Calculated properties

CHCH(CH)O* dissociation into CHCHO* and CH* on Rh(100)
functional: rev-vdW-DF2
remark: this method missed its lab check
activation energy (Ea) relative to the adsorbed reactant state: 0.47 eV

reaction Al(N(CH3)2)2(iPr-amd)* → Al(N(CH3)2)(iPr-amd)* + N(CH3)2* on Al-terminated NiAl(100), iPr-amd: N,N'-diisopropylacetamidinate
functional: optB88-vdW//rev-vdW-DF2
remark: the same calculation in rev-vdW-DF2 missed its lab check
activation energy (Ea) relative to the adsorbed reactant state: 0.48 eV
apparent activation barrier, referenced to the gas-phase reactant: -2.66 eV

splitting of N2H4* into 2 NH2* on the ruthenium (10-15) facet bearing an acetylacetonate (acac) adlayer of 1.8 ligands per nm², 1.69 nm² cell, acac: acetylacetonate
functional: rev-vdW-DF2
remark: this method missed its lab check on clean surfaces' barriers
activation energy (Ea) relative to the adsorbed reactant state: 0.42 eV
ETS − E(separately adsorbed products): 2.54 eV

reaction Al(CH3CH(CH2)CH3)3* → Al(CH3CH(CH2)CH3)2* + CH3CH(CH2)CH3* on Al-terminated RuAl(100) precovered with 1.9 tmm per nm², 1.61 nm² cell, tmm: trimethylenemethane
functional: rev-vdW-DF2
remark: this method missed its lab check on clean surfaces' barriers
activation energy (Ea) relative to the adsorbed reactant state: 0.80 eV

Ir(100): cyclo[C(O)CCH2CHCCCH2CH2]* → cyclo[C(O)CCHCHCCCH2CH2]* + H*
functional: RPBE//rev-vdW-DF2
activation energy (Ea) relative to the adsorbed reactant state: 0.72 eV

the reaction Al(CH3)2Cl* → Al(CH3)Cl* + CH3* on Al/Rh-terminated RhAl(110) precovered with 3.0 CH2CHCH2 per nm², 1.01 nm² cell
functional: optB88-vdW//rev-vdW-DF2
remark: the same calculation in rev-vdW-DF2 missed its lab check on clean surfaces' barriers; the barrier may be too high, as the path starts above the reactants' lowest state
activation energy (Ea) relative to the adsorbed reactant state: 0.84 eV
apparent activation barrier, referenced to the gas-phase reactant: -0.68 eV
transition-state energy relative to that on the clean surface, both referenced to the gas phase: 0.88 eV

reaction Co(Me-amd)2* → Co(Me-amd)* + Me-amd* on Co/Si-terminated CoSi2(110), Me-amd: N,N'-dimethylacetamidinate
functional: rev-vdW-DF2
remark: this method missed its lab check; DFT didn't follow the whole path
activation energy (Ea) relative to the adsorbed reactant state: 0.50 eV
apparent activation barrier, referenced to the gas-phase reactant: -3.02 eV

dissociation of adsorbed MoO2Br2 into adsorbed MoO2Br and Br on NH-precovered Mo(110) (10.7 NH per nm²), 1.12 nm² surface supercell
functional: optB88-vdW//rev-vdW-DF2
remark: the same calculation in rev-vdW-DF2 missed its lab check on clean surfaces' barriers; the layer rearranges into a higher form than its reference, and a lower one may exist
activation energy (Ea) relative to the adsorbed reactant state: 0.78 eV
apparent activation barrier, referenced to the gas-phase reactant: -2.28 eV
transition-state energy relative to that on the clean surface, both referenced to the gas phase: 2.84 eV

reaction AlI3* → AlI2* + I* on Al/Sc-terminated Al3Sc(111) precovered with 2.5 (MeCp) per nm², 2.03 nm² surface supercell
functional: optB88-vdW//rev-vdW-DF2
remark: the same calculation in rev-vdW-DF2 missed its lab check on clean surfaces' barriers; the surface itself rearranges; it may split as it lands; may include a further rebuilding of the surface
activation energy (Ea) relative to the adsorbed reactant state: 0.05 eV

the reaction Al(CH3)2Cl* → Al(CH3)2* + Cl* on Al-terminated γ-TiAl(110) precovered with 8.8 CH3 per nm², 1.37 nm² cell
functional: optB88-vdW//rev-vdW-DF2
remark: the same calculation in rev-vdW-DF2 missed its lab check on clean surfaces' barriers; the surface itself rearranges; the layer rearranges into a lower form than its reference; an adsorbed state may be short-lived; the layer has a lower arrangement that the search missed; the barrier may be too high, as the path starts above the reactants' lowest state; the saddle has no imaginary mode on a rigid slab; counts from the reactant's rearranged layer; the top may be too high, as its layer is in a higher form than the reactant's; the search may have missed a lower arrangement of the layer; may include a further rebuilding of the surface; the layer is metastable
activation energy (Ea) relative to the adsorbed reactant state: 1.48 eV

the reaction Co(CH3N(CH2)CH2CH2N(CH3)CH3)* → Co* + CH3N(CH2)CH2CH2N(CH3)CH3* on Al/Co-terminated CoAl(110) precovered with 2.2 I per nm², 0.91 nm² cell
functional: optB88-vdW//rev-vdW-DF2
remark: the same calculation in rev-vdW-DF2 missed its lab check on clean surfaces' barriers; the barrier may be too high, as the path starts above the reactants' lowest state; only an estimate, as no saddle converged
activation energy (Ea) relative to the adsorbed reactant state: 1.61 eV
ETS − E(separately adsorbed products): 1.08 eV

Ta(NH3)I5*-to-Ta(NH2)(HI)I4* step on an ε-TaN(10-11) slab terminated by N atoms
functional: r2SCAN+rVV10//rev-vdW-DF2
remark: the same calculation in rev-vdW-DF2 missed its lab check; the path may rise further; only an estimate, as no saddle converged; further bonds break past the saddle; the top lies below the separated reactants or products
activation energy (Ea) relative to the adsorbed reactant state: 0.81 eV

the reaction Co(tmeda)(C2H5)Cl* → Co(tmeda)Cl* + C2H5* on Co(0001), tmeda: tetramethylethylenediamine
functional: RPBE//rev-vdW-DF2
remark: the path may rise further; the barrier may be far too high, as the path may not begin at the reactant's lowest pose; only an estimate, as no saddle converged
activation energy (Ea) relative to the adsorbed reactant state: 1.53 eV

Cl transfer to the surface (SiHCl3* → SiHCl2* + Cl*) on the Si-terminated (112) slab of tetragonal WSi2 with a preadsorbed F layer of 14.5 atoms nm⁻², 1.24 nm² surface supercell
functional: rev-vdW-DF2
remark: this method missed its lab check on clean surfaces' barriers; the surface itself rearranges; the layer rearranges into a lower form than its reference; the layer has a lower arrangement that the search missed; counts from the reactant's rearranged layer; the top may be too high, as its layer is in a higher form than the reactant's; may include a further rebuilding of the surface; only an estimate, as no saddle converged
activation energy (Ea) relative to the adsorbed reactant state: 2.29 eV

reaction Pt(CH3)3(Cp)* → Pt(CH3)2(Cp)* + CH3* on Si-terminated PtSi(011) (axes b < a < c) precovered with 17.7 Pt per nm², 1.58 nm² surface supercell
functional: r2SCAN+rVV10//rev-vdW-DF2
remark: the same calculation in rev-vdW-DF2 missed its lab check on clean surfaces' barriers; an adsorbed state may be short-lived; the barrier may be far too high, as the path may not begin at the reactant's lowest pose
activation energy (Ea) relative to the adsorbed reactant state: 0.97 eV

Al(dmap)(CH3)* → Al(CH3)* + dmap* on the Al-terminated Ni2Al3(10-11) surface, dmap: 1-dimethylamino-2-propoxide
functional: optB88-vdW//rev-vdW-DF2
remark: the same calculation in rev-vdW-DF2 missed its lab check; DFT didn't follow the whole path
activation energy (Ea) relative to the adsorbed reactant state: 0.98 eV

the reaction Si3H8* → SiH3SiHSiH3* + H* on Co/Si-terminated CoSi(100) precovered with 1.9 (EtCp) per nm², 1.56 nm² cell
functional: RPBE//rev-vdW-DF2
remark: it may split as it lands; the barrier may be too high, as the path starts above the reactants' lowest state
activation energy (Ea) relative to the adsorbed reactant state: 0.60 eV

Al(CH3)2Cl* dissociation to Al(CH3)Cl* + CH3* on the Al termination of θ-CuAl2(001) at a precoverage of 8.2 Cl atoms nm⁻², 1.46 nm² surface supercell
functional: RPBE//rev-vdW-DF2
remark: the surface itself rearranges; the layer rearranges into a higher form than its reference, and a lower one may exist; only an estimate, as no saddle converged; the reactant is unbound in this method, so this means little
activation energy (Ea) relative to the adsorbed reactant state: 3.24 eV

dissociation of adsorbed cyclo[C(CH3)N(CH3)SiH2N(CH3)] into adsorbed cyclo[C(CH3)N(CH3)SiHN(CH3)] and adsorbed H on the Ni/Si-terminated NiSi(010) slab (axis convention b < a < c)
functional: optB88-vdW//rev-vdW-DF2
remark: the same calculation in rev-vdW-DF2 missed its lab check
activation energy (Ea) relative to the adsorbed reactant state: 0.30 eV

surface reaction CNH_ads → CN_ads + H_ads on Ti5Si3(0001), Si/Ti termination
functional: optB88-vdW//rev-vdW-DF2
remark: the same calculation in rev-vdW-DF2 missed its lab check; the program warned about an electronic state; an adsorbed atom has sunk below the surface
activation energy (Ea) relative to the adsorbed reactant state: 0.05 eV

reaction Hf(CpH)(NH2)Cl* → Hf(NH2)Cl* + CpH* on Hf/N-terminated HfN(100)
functional: RPBE//rev-vdW-DF2
remark: the barrier may be too low, as DFT didn't follow the whole path
activation energy (Ea) relative to the adsorbed reactant state: 1.65 eV